Relaxed structures from a DFT study of interstitial O near the interface of monoclinic HfO2(001) on amorphous SiO2

They can include metastable forms and reference structures, such as a clean host or a free molecule. Learned potentials proposed many of the starting structures, and made any amorphous part.

A periodic cell (Hf50O179Si39, charge -1, net moment 1 μB), relaxed in r2SCAN:
268
Lattice="11.4649 0 0 0.1224 11.5557 0 0 0 26.6217" pbc="T T T"
O 0.539 4.103 0.041
O 10.519 1.836 0.137
O 2.861 8.653 0.076
O 7.94 8.835 0.083
O 3.431 11.326 0.092
O 1.17 6.758 0.206
O 6.028 4.241 0.331
O 2.768 2.304 0.498
O 9.726 5.429 0.527
O 0.588 9.355 0.522
O 7.433 0.238 0.659
O 5.402 7.071 0.699
Hf 5.659 11.396 0.729
Hf 3.51 6.782 0.939
Hf 7.831 4.369 0.962
Hf 9.987 9.054 0.978
Hf 0.791 2.247 1.227
Hf 9.094 0.828 1.407
Hf 4.713 3.2 1.421
Hf 2.4 10.103 1.544
Hf 0.13 5.602 1.578
Hf 6.832 7.921 1.635
O 1.199 0.329 1.789
O 3.575 4.905 1.768
O 8.283 2.679 1.921
O 5.877 9.698 1.891
O 10.653 7.403 2.011
O 5.446 1.42 2.385
O 7.755 6.128 2.389
O 10.125 10.717 2.393
O 0.904 3.791 2.541
O 3.275 8.36 2.557
O 8.601 8.682 2.709
O 10.819 1.761 2.756
O 1.673 6.29 2.829
O 3.873 10.956 2.763
O 6.197 3.969 2.856
O 3.493 2.835 3.242
O 10.337 5.129 3.234
O 8.126 0.552 3.305
O 1.239 9.743 3.274
O 5.882 7.544 3.458
Hf 0.203 0.01 3.65
Hf 7.137 2.318 3.695
Hf 2.613 4.625 3.696
Hf 9.47 6.967 3.672
Hf 4.849 9.326 3.72
Hf 3.972 1.043 4.025
Hf 6.332 5.646 4.105
Hf 1.757 7.94 4.119
Hf 8.657 10.303 4.084
Hf 10.851 3.366 4.15
O 1.934 0.768 4.422
O 8.862 3.032 4.537
O 4.32 5.385 4.473
O 6.651 10.01 4.466
O 11.212 7.552 4.566
O 10.538 10.543 5.044
O 5.851 1.302 5.054
O 1.299 3.629 5.106
O 8.215 5.912 5.092
O 3.641 8.237 5.148
O 11.145 1.461 5.345
O 4.366 10.707 5.339
O 6.604 3.771 5.401
O 2.059 6.071 5.42
O 8.934 8.374 5.367
O 3.589 2.043 5.914
O 1.355 8.969 5.924
O 8.273 11.289 5.938
O 10.497 4.389 5.971
O 5.96 6.585 6.027
Hf 1.587 1.731 6.279
Hf 8.481 4.053 6.347
Hf 10.838 8.611 6.328
Hf 6.271 10.957 6.286
Hf 3.941 6.349 6.354
Hf 9.899 0.409 6.702
Hf 5.315 2.738 6.713
Hf 3.105 9.643 6.727
Hf 0.776 5.06 6.781
Hf 7.688 7.335 6.761
O 2.138 11.439 7.045
O 8.973 2.233 7.145
O 4.366 4.527 7.143
O 6.709 9.114 7.101
O 11.316 6.853 7.239
O 10.879 10.274 7.643
O 6.213 1.044 7.668
O 1.652 3.351 7.718
O 8.574 5.657 7.769
O 4.005 7.952 7.759
O 4.778 10.519 7.93
O 0.1 1.287 7.955
O 7.018 3.624 8.005
O 2.445 5.915 8.047
O 9.348 8.191 8.031
O 8.826 0.077 8.528
O 4.277 2.425 8.55
O 2.008 9.292 8.508
O 11.15 4.703 8.632
O 6.655 7.023 8.681
Hf 7.912 1.868 8.904
Hf 5.666 8.8 8.93
Hf 1.089 11.106 8.869
Hf 3.32 4.205 8.969
Hf 10.23 6.513 9.06
Hf 4.707 0.59 9.282
Hf 9.38 9.826 9.346
Hf 0.162 2.889 9.369
Hf 7.1 5.202 9.429
Hf 2.494 7.549 9.44
O 2.708 0.24 9.675
O 7.393 9.525 9.727
O 9.638 2.432 9.881
O 5.094 4.886 9.865
O 0.527 7.103 9.919
O 11.258 10.116 10.204
O 6.592 0.828 10.259
O 2.023 3.165 10.309
O 8.96 5.378 10.411
O 4.424 7.724 10.392
O 0.461 0.982 10.546
O 7.331 3.287 10.542
O 5.136 10.223 10.511
O 2.825 5.591 10.64
O 9.686 7.911 10.733
O 4.32 1.607 11.081
O 2.108 8.844 11.107
O 8.968 10.948 11.14
O 11.254 3.865 11.268
Hf 2.315 1.201 11.526
O 6.712 6.115 11.532
Hf 9.215 3.625 11.592
Hf 4.708 5.917 11.625
Hf 7.06 10.449 11.598
Hf 0.116 8.252 11.702
Hf 6.133 2.187 11.794
Hf 10.75 11.529 11.826
Hf 3.849 9.464 11.895
Hf 1.557 4.582 12.031
Hf 8.418 7.023 12.37
O 7.533 8.752 12.379
O 3.031 11.143 12.37
O 5.008 3.842 12.492
O 1.463 6.88 12.568
O 11.008 9.834 12.715
O 9.642 1.646 12.802
O 7.209 0.659 12.884
O 2.538 2.881 12.853
O 4.003 7.725 13.015
O 0.698 0.661 13.142
O 7.609 3.066 13.056
O 9.361 4.927 13.106
O 5.464 10.493 13.088
O 10.489 7.068 13.174
O 3.29 5.397 13.274
Si 3.998 3.087 13.544
O 4.773 1.58 13.624
Si 8.251 1.697 13.648
Si 2.713 6.888 13.59
O 0.489 4.782 13.668
Si 10.598 5.583 13.943
Si 5.032 0.028 14.244
O 1.598 9.823 14.268
O 8.087 6.93 14.364
Si 0.838 11.295 14.458
O 3.889 3.524 15.052
O 2.283 7.399 15.072
O 3.937 10.998 15.095
O 10.792 11.048 15.053
O 8.204 1.667 15.274
O 6.139 0.231 15.395
O 10.42 5.4 15.55
Si 1.588 8.794 15.534
O 8.937 9.152 15.533
O 1.537 0.417 15.706
Si 8.233 7.686 15.76
O 11.497 8.648 15.933
Si 10.336 9.797 15.99
Si 6.891 1.377 16.233
Si 2.901 11.11 16.312
O 5.998 2.733 16.425
O 6.774 7.854 16.417
Si 4.607 3.582 16.482
O 2.414 9.593 16.695
O 4.789 5.156 16.783
O 9.064 6.952 16.979
Si 10.276 5.891 17.081
O 3.529 2.966 17.505
O 10.224 10.348 17.49
O 3.42 0.312 17.575
O 0.185 6.595 17.572
O 7.209 0.784 17.703
O 4.583 7.711 17.663
Si 6.095 8.318 17.791
Si 4.221 6.148 17.938
O 6.326 9.906 17.873
O 2.642 5.987 18.132
O 10.022 4.737 18.235
Si 3.084 1.69 18.372
O 1.507 1.711 18.689
Si 7.035 11.088 18.721
Si 1.229 6.391 18.782
Si 10.07 10.599 19.064
O 6.67 7.699 19.19
O 5 5.664 19.268
O 10.742 0.393 19.447
O 8.474 10.694 19.378
O 1.379 7.748 19.628
O 3.988 1.746 19.691
Si 10.72 4.417 19.7
O 0.668 5.213 19.735
Si 0.388 1.491 19.846
O 10.773 9.393 19.891
O 5.948 11.394 19.875
O 11.024 2.861 19.969
Si 6.165 6.438 20.073
O 7.41 5.464 20.335
O 1.831 10.171 20.448
Si 0.754 8.948 20.489
Si 4.835 0.813 20.696
O 9.817 4.889 20.958
O 1.189 1.04 21.202
O 5.865 1.743 21.503
O 5.491 6.835 21.5
O 3.687 0.028 21.567
Si 8.345 5.032 21.587
Si 2.203 11.276 21.593
O 5.255 4.213 22.006
O 0.564 8.511 22.039
O 7.774 3.606 22.163
Si 6.274 3.012 22.401
Si 5.058 5.714 22.594
O 8.3 6.223 22.708
O 1.711 10.641 23.02
O 3.555 5.845 23.103
Si 0.734 9.366 23.406
O 6.069 2.456 23.911
O 6.024 5.85 23.885
O 10.754 9.845 23.917
Si 7.397 6.668 24.004
O 7.059 8.232 24.207
O 10.116 0.724 24.33
O 1.693 4.675 24.325
O 11.222 3.005 24.416
Si 3.204 5.16 24.544
O 8.262 10.441 24.494
O 3.549 1.414 24.594
O 1.322 8.441 24.59
O 10.728 5.553 24.73
Si 9.791 10.791 24.797
Si 4.821 2.423 24.919
O 4.134 3.875 24.876
Si 0.318 4.38 25.055
Si 11.067 1.639 25.216
O 8.176 6.212 25.343
Si 7.252 9.443 25.291
O 1.116 1.076 25.644
O 3.42 6.191 25.707
O 5.924 10.224 25.729
Si 9.739 6.304 25.762
O 8.395 3.45 25.89
Si 2.745 1.094 25.969
O 10.228 7.812 25.972
Si 1.347 8.245 26.193
O 5.222 1.842 26.396
O 9.964 10.784 26.412

A periodic cell (Hf50O179Si39), relaxed in r2SCAN:
268
Lattice="11.4649 0 0 0.1224 11.5557 0 0 0 26.6217" pbc="T T T"
O 10.493 1.858 0.124
O 0.556 4.099 0.06
O 2.871 8.664 0.089
O 7.952 8.829 0.074
O 3.463 11.353 0.112
O 1.187 6.762 0.229
O 6.039 4.426 0.359
O 2.792 2.318 0.544
O 9.68 5.363 0.468
O 0.597 9.35 0.54
O 7.454 0.263 0.643
O 5.406 7.108 0.714
Hf 5.686 11.4 0.712
Hf 3.516 6.795 0.954
Hf 10 9.039 0.986
Hf 0.777 2.242 1.24
Hf 7.892 4.455 1.21
Hf 9.131 0.783 1.415
Hf 4.662 3.15 1.463
Hf 0.137 5.596 1.583
Hf 6.826 7.975 1.644
Hf 2.41 10.106 1.558
O 1.202 0.33 1.788
O 3.636 4.909 1.784
O 8.34 2.67 1.871
O 5.884 9.739 1.903
O 10.634 7.367 2.006
O 5.451 1.428 2.399
O 7.752 6.182 2.422
O 10.143 10.698 2.41
O 0.911 3.787 2.554
O 3.28 8.359 2.571
O 8.614 8.684 2.718
O 10.821 1.752 2.753
O 6.295 3.995 2.809
O 1.677 6.275 2.829
O 3.865 10.956 2.791
O 3.516 2.838 3.243
O 10.285 5.098 3.188
O 8.134 0.547 3.297
O 1.248 9.744 3.283
O 5.881 7.562 3.469
Hf 0.213 0.006 3.668
Hf 7.149 2.296 3.707
Hf 2.612 4.631 3.719
Hf 9.481 6.976 3.698
Hf 4.847 9.337 3.747
Hf 3.975 1.03 4.059
Hf 6.322 5.674 4.144
Hf 1.769 7.941 4.134
Hf 8.665 10.299 4.106
Hf 10.857 3.36 4.162
O 1.94 0.777 4.425
O 8.861 3.025 4.528
O 4.328 5.373 4.483
O 6.656 10.014 4.474
O 11.223 7.543 4.565
O 5.867 1.307 5.055
O 1.307 3.634 5.109
O 8.217 5.919 5.098
O 10.548 10.548 5.054
O 3.65 8.243 5.16
O 11.15 1.47 5.345
O 6.604 3.774 5.388
O 2.07 6.072 5.418
O 8.946 8.379 5.372
O 4.375 10.72 5.354
O 3.595 2.044 5.918
O 1.361 8.966 5.926
O 8.28 11.293 5.94
O 10.497 4.4 5.955
O 5.961 6.587 6.038
Hf 1.59 1.732 6.298
Hf 10.847 8.612 6.345
Hf 6.282 10.953 6.309
Hf 8.479 4.053 6.355
Hf 3.938 6.349 6.38
Hf 9.906 0.412 6.718
Hf 5.322 2.743 6.727
Hf 3.109 9.644 6.749
Hf 0.777 5.061 6.796
Hf 7.697 7.337 6.784
O 2.141 11.438 7.046
O 8.978 2.237 7.143
O 4.373 4.528 7.147
O 6.715 9.113 7.105
O 11.323 6.855 7.242
O 10.883 10.269 7.648
O 6.215 1.041 7.67
O 1.654 3.348 7.718
O 8.578 5.65 7.77
O 4.008 7.948 7.769
O 4.783 10.512 7.938
O 0.103 1.284 7.955
O 7.018 3.621 8.002
O 2.447 5.911 8.047
O 9.352 8.188 8.031
O 8.831 0.078 8.528
O 4.28 2.424 8.549
O 2.009 9.29 8.511
O 11.151 4.7 8.625
O 6.664 7.023 8.684
Hf 7.915 1.868 8.914
Hf 5.669 8.799 8.948
Hf 1.09 11.105 8.883
Hf 3.324 4.203 8.983
Hf 10.232 6.512 9.073
Hf 4.707 0.59 9.293
Hf 0.162 2.888 9.38
Hf 7.101 5.2 9.444
Hf 9.384 9.823 9.359
Hf 2.497 7.547 9.459
O 2.709 0.242 9.673
O 7.394 9.53 9.725
O 9.64 2.43 9.879
O 5.096 4.882 9.868
O 0.532 7.094 9.925
O 11.264 10.118 10.208
O 6.594 0.83 10.261
O 2.026 3.167 10.307
O 8.967 5.379 10.412
O 4.433 7.724 10.397
O 0.461 0.983 10.547
O 7.335 3.285 10.543
O 5.138 10.223 10.518
O 2.832 5.594 10.644
O 9.691 7.918 10.723
O 4.32 1.608 11.079
O 2.115 8.838 11.111
O 8.97 10.948 11.139
O 11.256 3.861 11.266
Hf 2.314 1.198 11.535
O 6.715 6.104 11.523
Hf 9.217 3.618 11.602
Hf 4.71 5.91 11.64
Hf 7.062 10.451 11.607
Hf 0.119 8.249 11.711
Hf 6.134 2.184 11.803
Hf 10.752 11.53 11.835
Hf 3.858 9.458 11.908
Hf 1.558 4.582 12.039
Hf 8.417 7.018 12.369
O 7.527 8.745 12.366
O 3.033 11.137 12.363
O 5.007 3.841 12.497
O 1.467 6.877 12.575
O 11.002 9.83 12.715
O 9.641 1.649 12.804
O 2.537 2.877 12.849
O 7.213 0.658 12.886
O 4.012 7.707 13.013
O 0.7 0.655 13.142
O 7.608 3.065 13.058
O 9.361 4.924 13.104
O 5.466 10.491 13.092
O 10.488 7.064 13.16
O 3.288 5.387 13.281
Si 3.995 3.081 13.548
O 4.775 1.576 13.615
Si 2.717 6.88 13.598
Si 8.251 1.697 13.657
O 0.485 4.777 13.665
Si 10.597 5.585 13.941
Si 5.033 0.026 14.25
O 8.078 6.921 14.347
O 1.6 9.82 14.263
Si 0.837 11.29 14.463
O 3.873 3.499 15.058
O 2.294 7.4 15.076
O 3.933 10.993 15.088
O 10.79 11.039 15.052
O 8.201 1.669 15.281
O 6.137 0.235 15.398
O 10.427 5.419 15.543
Si 1.591 8.793 15.533
O 8.938 9.133 15.52
O 1.536 0.418 15.703
Si 8.213 7.678 15.746
O 11.498 8.635 15.915
Si 10.334 9.78 15.984
Si 6.886 1.38 16.241
Si 2.9 11.111 16.31
O 5.993 2.737 16.428
O 6.745 7.864 16.375
Si 4.6 3.583 16.484
O 2.407 9.597 16.695
O 4.77 5.165 16.753
O 9.014 6.924 16.97
Si 10.248 5.89 17.077
O 3.526 2.978 17.518
O 10.222 10.317 17.488
O 3.426 0.32 17.563
O 0.125 6.63 17.6
O 4.558 7.719 17.629
O 7.202 0.78 17.708
Si 6.074 8.314 17.758
Si 4.18 6.158 17.898
O 6.322 9.898 17.857
O 2.597 6.006 18.068
O 10.017 4.703 18.199
Si 3.078 1.691 18.367
O 1.5 1.699 18.679
Si 7.03 11.074 18.716
Si 1.204 6.39 18.771
O 6.649 7.67 19.146
Si 10.066 10.578 19.061
O 4.931 5.666 19.241
O 10.741 0.372 19.438
O 8.469 10.677 19.372
O 3.974 1.733 19.69
Si 10.714 4.391 19.663
O 0.664 5.184 19.704
O 1.377 7.723 19.651
Si 0.382 1.473 19.835
O 10.772 9.379 19.899
O 5.936 11.367 19.867
O 11.014 2.841 19.962
Si 6.126 6.413 20.022
O 7.355 5.407 20.263
Si 0.752 8.933 20.496
O 1.836 10.151 20.458
Si 4.833 0.799 20.681
O 9.792 4.881 20.9
O 1.184 1.026 21.195
O 5.879 1.744 21.453
Si 8.317 5.032 21.509
O 5.477 6.819 21.46
O 3.689 0.026 21.574
Si 2.206 11.269 21.59
O 5.236 4.199 22.018
O 0.562 8.506 22.053
O 7.765 3.624 22.155
Si 6.271 3.001 22.37
Si 5.061 5.716 22.573
O 8.278 6.268 22.581
O 1.715 10.643 23.028
O 3.568 5.85 23.121
Si 0.749 9.361 23.412
O 6.045 5.887 23.845
O 6.076 2.394 23.866
Si 7.423 6.701 23.908
O 10.771 9.833 23.95
O 7.08 8.258 24.172
O 10.146 0.721 24.34
O 11.199 3.024 24.434
O 1.776 4.573 24.362
O 8.28 10.463 24.511
O 3.581 1.457 24.638
Si 3.258 5.158 24.561
O 1.338 8.438 24.602
O 10.829 5.577 24.741
Si 9.813 10.79 24.812
Si 4.878 2.446 24.925
O 4.243 3.918 24.918
Si 0.374 4.371 25.066
Si 11.088 1.646 25.22
O 8.267 6.224 25.189
Si 7.269 9.443 25.276
O 1.138 1.122 25.682
O 3.422 6.197 25.727
Si 9.77 6.3 25.723
O 5.943 10.224 25.73
Si 2.772 1.121 25.997
O 10.26 7.795 26.001
O 7.103 3.91 26.08
Si 1.359 8.247 26.201
O 5.27 1.917 26.434
O 9.979 10.788 26.433

A periodic cell (Hf50O179Si39), relaxed in r2SCAN:
268
Lattice="11.4649 0 0 0.1224 11.5557 0 0 0 26.6217" pbc="T T T"
O 10.462 1.857 0.122
O 6.62 3.504 0.056
O 0.526 4.092 0.064
O 2.846 8.653 0.089
O 7.939 8.828 0.118
O 3.401 11.311 0.071
O 1.152 6.749 0.205
O 5.991 4.821 0.363
O 2.753 2.311 0.528
O 9.678 5.325 0.514
O 0.566 9.332 0.518
O 7.425 0.326 0.614
Hf 5.66 11.408 0.711
O 5.358 7.164 0.761
Hf 3.476 6.799 0.978
Hf 9.984 9.03 0.992
Hf 0.768 2.235 1.227
Hf 7.884 4.499 1.256
Hf 9.111 0.794 1.414
Hf 4.76 3.232 1.362
Hf 2.394 10.112 1.543
Hf 0.142 5.589 1.593
Hf 6.813 7.985 1.679
O 1.18 0.316 1.78
O 3.595 4.902 1.757
O 8.422 2.719 1.908
O 5.908 9.754 1.929
O 10.629 7.359 2.005
O 5.494 1.471 2.35
O 10.127 10.698 2.405
O 7.75 6.185 2.465
O 0.912 3.784 2.55
O 3.283 8.382 2.575
O 8.618 8.677 2.736
O 3.884 10.986 2.743
O 10.828 1.745 2.762
O 6.321 4.008 2.777
O 1.701 6.29 2.808
O 3.583 2.868 3.181
O 10.298 5.107 3.21
O 8.121 0.548 3.285
O 1.246 9.745 3.28
O 5.881 7.577 3.501
Hf 0.219 0.01 3.664
Hf 7.156 2.3 3.69
Hf 2.63 4.617 3.688
Hf 9.494 6.982 3.717
Hf 4.845 9.361 3.745
Hf 3.989 1.068 4.009
Hf 1.78 7.947 4.136
Hf 8.669 10.305 4.106
Hf 10.86 3.355 4.159
Hf 6.323 5.688 4.165
O 1.953 0.803 4.396
O 8.866 3.018 4.545
O 4.331 5.381 4.473
O 6.661 10.017 4.481
O 11.235 7.552 4.567
O 5.869 1.315 5.032
O 1.314 3.639 5.095
O 8.225 5.928 5.114
O 10.549 10.555 5.052
O 3.655 8.252 5.162
O 11.164 1.471 5.348
O 4.373 10.734 5.338
O 6.604 3.785 5.373
O 2.071 6.081 5.411
O 8.956 8.386 5.381
O 3.602 2.072 5.879
O 1.367 8.979 5.923
O 8.283 11.311 5.934
O 10.503 4.399 5.958
O 5.963 6.59 6.049
Hf 1.604 1.742 6.283
Hf 10.856 8.62 6.348
Hf 6.283 10.962 6.3
Hf 8.485 4.056 6.354
Hf 3.934 6.358 6.377
Hf 9.911 0.42 6.716
Hf 5.323 2.752 6.712
Hf 3.116 9.656 6.744
Hf 0.782 5.066 6.785
Hf 7.704 7.346 6.792
O 2.15 11.451 7.038
O 8.988 2.245 7.149
O 4.376 4.536 7.141
O 6.722 9.123 7.107
O 11.327 6.86 7.239
O 10.887 10.278 7.646
O 6.216 1.053 7.658
O 1.659 3.355 7.707
O 8.583 5.655 7.776
O 4.012 7.955 7.767
O 4.786 10.521 7.93
O 0.109 1.29 7.955
O 7.02 3.628 7.994
O 2.452 5.918 8.042
O 9.358 8.193 8.036
O 8.83 0.081 8.525
O 4.274 2.426 8.531
O 2.014 9.299 8.507
O 11.159 4.706 8.624
O 6.668 7.031 8.687
Hf 7.917 1.874 8.909
Hf 5.672 8.806 8.945
Hf 1.094 11.114 8.879
Hf 3.326 4.208 8.976
Hf 10.237 6.514 9.073
Hf 4.709 0.598 9.285
Hf 0.165 2.893 9.373
Hf 7.106 5.205 9.441
Hf 9.386 9.831 9.359
Hf 2.5 7.555 9.455
O 2.713 0.247 9.67
O 7.398 9.53 9.73
O 9.643 2.432 9.88
O 5.1 4.885 9.864
O 0.535 7.101 9.923
O 11.266 10.125 10.204
O 6.595 0.835 10.254
O 2.028 3.172 10.301
O 8.97 5.38 10.411
O 4.434 7.73 10.396
O 0.466 0.989 10.547
O 7.337 3.29 10.539
O 5.14 10.228 10.513
O 2.834 5.598 10.639
O 9.695 7.917 10.731
O 4.322 1.618 11.071
O 2.115 8.842 11.109
O 8.972 10.954 11.139
O 11.258 3.866 11.265
Hf 2.318 1.204 11.531
O 6.718 6.112 11.524
Hf 9.22 3.622 11.599
Hf 4.712 5.914 11.635
Hf 7.065 10.453 11.606
Hf 0.12 8.251 11.712
Hf 6.136 2.189 11.798
Hf 10.755 11.535 11.832
Hf 3.859 9.462 11.903
Hf 1.559 4.587 12.035
Hf 8.42 7.022 12.377
O 7.536 8.753 12.376
O 3.034 11.142 12.359
O 5.011 3.846 12.495
O 1.469 6.876 12.57
O 11.004 9.834 12.711
O 9.643 1.651 12.804
O 2.54 2.883 12.846
O 7.213 0.662 12.882
O 4.01 7.713 13.013
O 0.701 0.656 13.145
O 7.61 3.068 13.055
O 9.364 4.928 13.103
O 5.465 10.494 13.088
O 10.491 7.068 13.174
O 3.292 5.39 13.277
Si 3.998 3.088 13.546
O 4.775 1.581 13.611
Si 2.717 6.882 13.596
Si 8.252 1.699 13.653
O 0.489 4.78 13.666
Si 10.599 5.582 13.946
Si 5.029 0.031 14.244
O 1.594 9.816 14.264
O 8.081 6.921 14.358
Si 0.832 11.287 14.463
O 10.784 11.035 15.049
O 3.878 3.505 15.057
O 2.287 7.395 15.074
O 3.927 11.002 15.083
O 8.2 1.667 15.278
O 6.134 0.233 15.394
O 10.42 5.399 15.549
Si 1.588 8.789 15.535
O 8.931 9.133 15.536
O 1.527 0.409 15.71
Si 8.22 7.671 15.761
O 11.496 8.639 15.93
Si 10.33 9.783 15.989
Si 6.885 1.375 16.237
Si 2.898 11.106 16.308
O 5.993 2.731 16.43
O 6.756 7.83 16.407
Si 4.599 3.576 16.487
O 2.416 9.589 16.692
O 4.774 5.154 16.773
O 9.04 6.928 16.979
Si 10.261 5.878 17.082
O 3.524 2.966 17.516
O 10.219 10.334 17.489
O 3.424 0.31 17.566
O 0.156 6.597 17.587
O 7.199 0.773 17.704
O 4.565 7.704 17.657
Si 6.081 8.3 17.78
Si 4.195 6.142 17.925
O 6.331 9.886 17.853
O 2.615 5.98 18.115
O 10.013 4.71 18.224
Si 3.076 1.681 18.368
O 1.499 1.691 18.684
Si 7.028 11.067 18.711
Si 1.21 6.379 18.784
Si 10.061 10.582 19.063
O 6.647 7.68 19.186
O 4.963 5.652 19.261
O 8.464 10.678 19.375
O 10.736 0.371 19.452
O 1.371 7.726 19.644
O 3.973 1.725 19.693
Si 10.71 4.391 19.687
O 0.652 5.196 19.734
Si 0.383 1.47 19.843
O 10.762 9.374 19.891
O 5.927 11.352 19.858
O 11.019 2.84 19.969
Si 6.133 6.418 20.06
O 7.371 5.431 20.326
Si 0.741 8.931 20.491
O 1.822 10.15 20.456
Si 4.824 0.778 20.677
O 9.79 4.854 20.939
O 1.185 1.024 21.202
O 5.874 1.709 21.465
O 5.462 6.804 21.497
O 3.683 0.006 21.572
Si 8.322 5.007 21.563
Si 2.197 11.261 21.594
O 5.209 4.171 21.991
O 0.543 8.501 22.046
O 7.742 3.595 22.18
Si 6.243 2.98 22.368
Si 5.037 5.676 22.58
O 8.295 6.202 22.684
O 1.704 10.63 23.028
O 3.553 5.798 23.143
Si 0.732 9.353 23.408
O 6.005 2.406 23.875
O 6.021 5.795 23.862
Si 7.397 6.598 23.994
O 10.76 9.831 23.952
O 10.093 0.711 24.346
O 7.089 8.154 24.271
O 11.189 2.999 24.431
O 1.743 4.591 24.381
O 3.427 1.459 24.541
O 8.258 10.4 24.505
Si 3.234 5.145 24.601
O 1.315 8.418 24.59
O 10.765 5.536 24.752
Si 9.782 10.771 24.812
Si 4.753 2.381 24.872
O 4.191 3.884 25.016
Si 0.342 4.351 25.072
Si 11.058 1.623 25.222
O 8.182 6.028 25.297
Si 7.255 9.403 25.311
O 1.092 1.092 25.698
O 3.421 6.209 25.738
Si 9.722 6.245 25.756
O 5.931 10.189 25.75
Si 2.743 1.109 25.985
O 10.157 7.756 25.993
Si 1.346 8.236 26.189
O 5.062 1.733 26.346
O 9.945 10.773 26.432
